At the r2SCAN level, Ia-3 In2O3 with 4.8×10²⁰ Y atoms/cm³ occupying 1.56% of the In positions (periodic array of neutral dopants, site beside 6 O, at the undoped r2SCAN lattice, site symmetry 2, no spin-orbit coupling) (remark: not checked against measurements; another form is close in energy, and other methods may prefer it) shows a VBM energy of the doped crystal relative to the pristine VBM, after alignment at the host cores of -0.007 eV, an unfolded weight at the valence band edge Ev of 99 %, an yttrium character of the valence band edge of 0.1 %, a host-core-aligned shift of the conduction band minimum (CBM) with doping of 0.049 eV, a conduction-band-edge spectral weight after doping of 98 % and an Y-projected weight of the conduction-band edge of 0.3 %. According to r²SCAN + harmonic transition-state theory, Br_i diffusion in Ti5Si3 (No. 193) (in the slowest direction, within the (001) plane) (remark: not checked against measurements; one saddle of the network is mostly a move of host atoms, with an assumed prefactor) has a common logarithm of the diffusion constant in m² s⁻¹ at 100 °C of -95.8, a common logarithm of the diffusion constant in m² s⁻¹ at 400 °C of -55.3, a common logarithm of the diffusion constant in m² s⁻¹ at 800 °C of -36.6, an activation energy for diffusion from the Arrhenius slope at 400 °C of 6.72 eV and a log10 D0 (D0 in m²/s, T = 400 °C) of -5.1. According to r2SCAN, a H interstitial defect adjacent to the C self-interstitial in 4H-SiC (net spin 1 μB at charge 0 and 0 μB at charge -1, in a metastable form at charge -1) (remark: such barriers missed their lab check, and real ones can be far lower) has a height of the crossing point above the initial-state minimum in the configuration coordinate diagram, electron capture at q = 0 of 0.00 eV and a ΔEb for e⁻ capture (Marcus), initial charge state 0 of 0.00 eV. According to harmonic transition-state theory on optB88-vdW//rev-vdW-DF2, the acac-release step SiH3OC(CH3)(CHC(CH3)(O))* ⟶ acac* + SiH3* at the Ru(10-11) surface (acac: acetylacetonate) (remark: the same calculation in rev-vdW-DF2 missed its lab check on barriers; the path may rise further; it probably has a faster way to split; only an estimate, as no saddle converged) has a base-10 logarithm of the per-site reverse rate constant in s⁻¹ at 300 °C and unit coverages of -13.9 and a log10 of the reactive sticking coefficient at 300 °C of 0.0. At the r²SCAN+rVV10 level, As on the Te site in CdMg3Te4 (No. 215) (an ordered alloy) shows a no. of unpaired e⁻ (charge +1) of 0.0, a no. of unpaired e⁻ (charge 0) of 1 and a no. of unpaired e⁻ (charge -1) of 0.0. At the HISS level, antisite O on the N sublattice in Si2N2O (No. 36) (net spin 0 μB at charge -1 and 1 μB at charge -2, in a metastable form at charge -1) (remark: one charge is never the lowest (negative U); such values missed their lab check) shows a vertical optical ionization energy, electron to the conduction band, initial charge state -2 of 2.78 eV and a vertical luminescence energy for valence-band hole capture, initial defect charge -2 of 4.65 eV. At the r²SCAN+rVV10 level, one Hf atom on free-standing monolayer h-BN with a four-atom hole (one N and its three neighbours) whose 6 rim atoms are replaced by O (remark: this method missed its lab check) shows an E_sheet + E_free atom − E_sheet+atom at the most stable site of 1.43 eV, a relative energy of the permeation transition state (reference: isolated atom) of -0.94 eV, a lowest-energy-site energy with respect to bulk hafnium of 5.26 eV, a transition-state energy for passing through the sheet, relative to bulk Hf of 5.74 eV, an energy relative to an adatom on the pristine sheet at its deepest site of -0.56 eV and an energy of the penetration transition state referenced to the adatom on the pristine sheet of -0.08 eV. According to PBEsol on HSE06 geometries, Zr on the Hf site adjacent to Zr on the Hf site in ferroelectric orthorhombic HfO2 (charge -1, spin 1/2, about C1 symmetry, nucleus: Zr with 7 O at 2.08 to 2.40 Å, part of the defect, 3.23 Å from the atom with the most spin) (remark: hardly checked against measurements for such a metal; much of the isotropic part may be the PAW potential's error; the isotropic part is numerically unsure by about 3 MHz; the electron may be partly the host's own; the orbital term is left out, and may be large; the isotropic part lacks core polarization) has an isotropic ⁹¹Zr HFCC of 32.0 MHz. According to PBEsol, polar orthorhombic (Pca21) Hf0.5Zr0.5O2 with Ti on 12.5% of the cation sites ((111) film at -2% biaxial strain, one quasi-random Hf14Zr14Ti4O64 cell) (remark: not checked against measurements) has an a lattice parameter of 5.172 Å, a b-axis length of 4.958 Å and a cell length c of 4.996 Å. At the r2SCAN level, Ga on Zr's site in Zr (P63/mmc) (remark: not checked against measurements) shows a heat of solution of Ga from bulk gallium of -0.90 eV. At the ωB97M-V//ωB97X-D3(BJ) level, gaseous Mo(acac)3⁺ (cation of: tris(acetylacetonato)molybdenum) shows a ground-state spin multiplicity (2S + 1) of 3. According to PBEsol ΔSCF on r²SCAN+rVV10 geometries, a surface Ge atom (bonded to 3 Ge, and to N of the adsorbate; 0.3 Å below the adsorbate-free surface's top heavy atom) beside reacted Ta(NMe2)5 (split into C8H24N4Ta (on Ge) and C2H6N (on Ge)) on bare Ge(100) p(2×2) surface with tilted dimers (coverage 0.78 per nm²) (remark: its lab check passed, but had no case like this; a 3p hole stands in for the 3d one; other products may be lower) has a Ge 3d5/2 binding energy (referenced to the vacuum level of the adsorbate-free surface, calibrated to one measured line) of 33.79 eV and a Ge 3d5/2 CLS relative to the substrate component of -0.03 eV.